1. Sr2ZnBi2 [Pbcm]: r2SCAN+rVV10 Pugh's ductility index (B/G) 1.50, v_l 3.16 km s⁻¹, shear wave velocity 1.88 km s⁻¹, Debye sound velocity v_D 2.08 km s⁻¹, Debye temperature 192 K, theoretical minimum κ_L 0.37 W/m-K
2. V6CoAl [Pm-3]: DFT (r2SCAN) (remark: metallic, and in good metals electrons carry most of the heat) Pugh's ductility index (B/G) 2.15, v_l 7.15 km s⁻¹, shear wave velocity 3.83 km s⁻¹, Debye sound velocity v_D 4.28 km s⁻¹, Debye temperature 543 K, theoretical minimum κ_L 1.5 W/m-K
3. tetragonal Cr-Ni-Rh compound Cr₃NiRh₄ [I4/mmm]: DFT (r2SCAN) (remark: metallic, and in good metals electrons carry most of the heat) Pugh's ductility index (B/G) 1.73, v_l 5.91 km s⁻¹, shear wave velocity 3.38 km s⁻¹, Debye sound velocity v_D 3.75 km s⁻¹, Debye temperature 473 K, theoretical minimum κ_L 1.3 W/m-K
4. tetragonal Sr-Ag-Zn-Sn compound Sr₂Ag₄ZnSn₃ [P4̄m2]: DFT (r2SCAN) (remark: metallic, and in good metals electrons carry most of the heat) Pugh's ductility index (B/G) 3.27, v_l 3.39 km s⁻¹, shear wave velocity 1.58 km s⁻¹, Debye sound velocity v_D 1.78 km s⁻¹, Debye temperature 182 K, theoretical minimum κ_L 0.43 W/m-K
5. tetragonal Y-Ir-In compound Y₄IrIn₃ [P4/mmm]: DFT (r2SCAN) (remark: metallic, and in good metals electrons carry most of the heat) Pugh's ductility index (B/G) 2.37, v_l 3.87 km s⁻¹, shear wave velocity 2.01 km s⁻¹, Debye sound velocity v_D 2.25 km s⁻¹, Debye temperature 229 K, theoretical minimum κ_L 0.51 W/m-K
6. triclinic Fe-Pd-Au compound FePd₂Au₃ [P1̄]: DFT (r2SCAN) (remark: metallic, and in good metals electrons carry most of the heat) Pugh's ductility index (B/G) 4.18, v_l 3.80 km s⁻¹, shear wave velocity 1.62 km s⁻¹, Debye sound velocity v_D 1.83 km s⁻¹, Debye temperature 217 K, theoretical minimum κ_L 0.62 W/m-K
7. tetragonal strontium bismuth arsenide Sr₄BiAs₂ [I4̄2d]: r2SCAN+rVV10 (remark: metallic, and in good metals electrons carry most of the heat) Pugh's ductility index (B/G) 2.26, v_l 3.37 km s⁻¹, shear wave velocity 1.78 km s⁻¹, Debye sound velocity v_D 1.99 km s⁻¹, Debye temperature 186 K, theoretical minimum κ_L 0.38 W/m-K
8. orthorhombic hafnium telluride HfTe [Pnma]: DFT (r2SCAN) (remark: metallic, and in good metals electrons carry most of the heat) Pugh's ductility index (B/G) 1.81, v_l 3.99 km s⁻¹, shear wave velocity 2.25 km s⁻¹, Debye sound velocity v_D 2.50 km s⁻¹, Debye temperature 259 K, theoretical minimum κ_L 0.57 W/m-K
9. Hf2SnB [P63/mmc]: DFT (r2SCAN) (remark: metallic, and in good metals electrons carry most of the heat) Pugh's ductility index (B/G) 1.40, v_l 4.70 km s⁻¹, shear wave velocity 2.84 km s⁻¹, Debye sound velocity v_D 3.14 km s⁻¹, Debye temperature 353 K, theoretical minimum κ_L 0.82 W/m-K
10. monoclinic Sr-Pd-Ga compound Sr₂Pd₂Ga₃ [C2/m]: DFT (r2SCAN) (remark: metallic, and in good metals electrons carry most of the heat) Pugh's ductility index (B/G) 2.67, v_l 3.53 km s⁻¹, shear wave velocity 1.76 km s⁻¹, Debye sound velocity v_D 1.98 km s⁻¹, Debye temperature 205 K, theoretical minimum κ_L 0.47 W/m-K
11. monoclinic Ba-Ca-Mg compound BaCa₆Mg₂ [C2/m]: DFT (r2SCAN) (remark: metallic, and in good metals electrons carry most of the heat) Pugh's ductility index (B/G) 2.08, v_l 3.96 km s⁻¹, shear wave velocity 2.14 km s⁻¹, Debye sound velocity v_D 2.39 km s⁻¹, Debye temperature 207 K, theoretical minimum κ_L 0.39 W/m-K
12. monoclinic calcium magnesium manganese selenide Ca₂MgMnSe₄ [P2/m]: DFT (r2SCAN) Pugh's ductility index (B/G) 1.67, v_l 5.02 km s⁻¹, shear wave velocity 2.90 km s⁻¹, Debye sound velocity v_D 3.22 km s⁻¹, Debye temperature 336 K, theoretical minimum κ_L 0.74 W/m-K
13. monoclinic CuNiGe₂O₆ [C2/c]: r2SCAN+U Pugh's ductility index (B/G) 3.13, v_l 5.63 km s⁻¹, shear wave velocity 2.67 km s⁻¹, Debye sound velocity v_D 3.00 km s⁻¹, Debye temperature 402 K, theoretical minimum κ_L 1.2 W/m-K
14. Fe2CoB2 [Immm]: DFT (r2SCAN) (remark: metallic, and in good metals electrons carry most of the heat) Pugh's ductility index (B/G) 1.95, v_l 7.44 km s⁻¹, shear wave velocity 4.10 km s⁻¹, Debye sound velocity v_D 4.57 km s⁻¹, Debye temperature 662 K, theoretical minimum κ_L 2.1 W/m-K
15. La3AlC [Pm-3m]: DFT (r2SCAN) (remark: metallic, and in good metals electrons carry most of the heat) Pugh's ductility index (B/G) 1.56, v_l 4.49 km s⁻¹, shear wave velocity 2.64 km s⁻¹, Debye sound velocity v_D 2.93 km s⁻¹, Debye temperature 285 K, theoretical minimum κ_L 0.58 W/m-K
16. tetragonal calcium platinum zinc phosphide Ca₂Pt₇ZnP₃ [I4̄m2]: DFT (r2SCAN) (remark: metallic, and in good metals electrons carry most of the heat) Pugh's ductility index (B/G) 3.03, v_l 4.41 km s⁻¹, shear wave velocity 2.11 km s⁻¹, Debye sound velocity v_D 2.38 km s⁻¹, Debye temperature 277 K, theoretical minimum κ_L 0.74 W/m-K
17. C14H8CuN6O2 [P-1]: r2SCAN+rVV10 Pugh's ductility index (B/G) 2.37, v_l 3.62 km s⁻¹, shear wave velocity 1.88 km s⁻¹, Debye sound velocity v_D 2.10 km s⁻¹, Debye temperature 290 K, theoretical minimum κ_L 0.88 W/m-K
18. rhombohedral Co-Ni compound CoNi₄ [R3̄m]: DFT (r2SCAN) (remark: metallic, and in good metals electrons carry most of the heat) Pugh's ductility index (B/G) 2.09, v_l 6.26 km s⁻¹, shear wave velocity 3.38 km s⁻¹, Debye sound velocity v_D 3.78 km s⁻¹, Debye temperature 512 K, theoretical minimum κ_L 1.5 W/m-K
19. hexagonal Zr₂N₂Se [P6₃/mmc]: DFT (r2SCAN) Pugh's ductility index (B/G) 2.10, v_l 6.45 km s⁻¹, shear wave velocity 3.48 km s⁻¹, Debye sound velocity v_D 3.89 km s⁻¹, Debye temperature 466 K, theoretical minimum κ_L 1.2 W/m-K
20. PrGa2 [P6/mmm]: DFT (r2SCAN) (remark: metallic, and in good metals electrons carry most of the heat) Pugh's ductility index (B/G) 1.25, v_l 4.83 km s⁻¹, shear wave velocity 3.01 km s⁻¹, Debye sound velocity v_D 3.31 km s⁻¹, Debye temperature 347 K, theoretical minimum κ_L 0.75 W/m-K
21. monoclinic Zr-Pt-Zn compound Zr₂Pt₂Zn₃ [C2/m]: DFT (r2SCAN) (remark: metallic, and in good metals electrons carry most of the heat) Pugh's ductility index (B/G) 2.42, v_l 4.61 km s⁻¹, shear wave velocity 2.38 km s⁻¹, Debye sound velocity v_D 2.66 km s⁻¹, Debye temperature 309 K, theoretical minimum κ_L 0.79 W/m-K
22. hexagonal Zr-Au-Zn compound ZrAu₂Zn₃ [P6/mmm]: DFT (r2SCAN) (remark: metallic, and in good metals electrons carry most of the heat) Pugh's ductility index (B/G) 2.36, v_l 4.37 km s⁻¹, shear wave velocity 2.28 km s⁻¹, Debye sound velocity v_D 2.55 km s⁻¹, Debye temperature 296 K, theoretical minimum κ_L 0.76 W/m-K
23. orthorhombic Gd-Co-Ga compound GdCoGa₂ [Cmmm]: DFT (r2SCAN) (remark: metallic, and in good metals electrons carry most of the heat) Pugh's ductility index (B/G) 1.97, v_l 4.41 km s⁻¹, shear wave velocity 2.42 km s⁻¹, Debye sound velocity v_D 2.70 km s⁻¹, Debye temperature 306 K, theoretical minimum κ_L 0.74 W/m-K
24. Ca4MgZn3 [R-3m]: DFT (r2SCAN) (remark: metallic, and in good metals electrons carry most of the heat) Pugh's ductility index (B/G) 1.63, v_l 4.45 km s⁻¹, shear wave velocity 2.59 km s⁻¹, Debye sound velocity v_D 2.87 km s⁻¹, Debye temperature 289 K, theoretical minimum κ_L 0.61 W/m-K